First-principles data

When orthorhombic Ba2BiVO6 (space group Cmc21) is calculated with DFT-r2SCAN, the formation energy is -2.64 eV/atom.